ordered KBa0.5Sr0.5I3 (space group R3) ((0001) biaxial strain, ε = -1.5%) was studied in PBEsol, where its strain energy per atom equals 1.043 meV atom⁻¹ and its average in-plane stress (tensile positive) equals -0.225 GPa. Within rigid-ion Morse (force field), Mg6TiO8 (space group Fm-3m) (-1.5% uniaxial strain along [001]) is found to have a strain energy per atom of 1.318 meV atom⁻¹ and a uniaxial stress σ (positive in tension) of -2.775 GPa.